Calculated properties

With HSE06 + SOC, we obtain for holes in Cs2HgSe2 (Pbam) a S at carrier concentration 1e+18 cm⁻³ and T = 300 K of 656 μV/K, a S at carrier concentration 1e+19 cm⁻³ and T = 300 K of 459 μV/K, a S at carrier concentration 1e+20 cm⁻³ and T = 300 K of 267 μV/K and a S at carrier concentration 1e+21 cm⁻³ and T = 300 K of 102 μV/K.
Calculations on mobile holes (h⁺) in monoclinic zinc metasilicate pyroxene with HSE06 + SOC yield a S at carrier concentration 1e+18 cm⁻³ and T = 300 K of 702 μV/K, a S at carrier concentration 1e+19 cm⁻³ and T = 300 K of 505 μV/K, a S at carrier concentration 1e+20 cm⁻³ and T = 300 K of 314 μV/K and a S at carrier concentration 1e+21 cm⁻³ and T = 300 K of 155 μV/K.
Calculations on electron carriers in orthorhombic Bi2SeS2 (Immm, #71) with r2SCAN + SOC (remark: The undoped crystal's own electrons and holes change the coefficient by 10 μV/K or more up to 10¹⁹ per cm³ at 600 K and up to 10¹⁹ at 900 K, and the second set's often at heavier doping and lower temperature too. Those values hang on the gap, and on giving electrons and holes the same relaxation time. r2SCAN usually makes a gap too narrow. HSE06 gives these bands a gap of 0.41 eV) yield a S at carrier concentration 1e+18 cm⁻³ and T = 300 K of -399 μV/K, a S at carrier concentration 1e+19 cm⁻³ and T = 300 K of -218 μV/K, a S at carrier concentration 1e+20 cm⁻³ and T = 300 K of -93 μV/K and a S at carrier concentration 1e+21 cm⁻³ and T = 300 K of -29 μV/K.
Calculations on mobile holes (h⁺) in orthorhombic AgZn2F5 (Cmcm, #63) with r2SCAN + SOC yield a S at carrier concentration 1e+18 cm⁻³ and T = 300 K of 774 μV/K, a S at carrier concentration 1e+19 cm⁻³ and T = 300 K of 575 μV/K, a S at carrier concentration 1e+20 cm⁻³ and T = 300 K of 377 μV/K and a S at carrier concentration 1e+21 cm⁻³ and T = 300 K of 177 μV/K.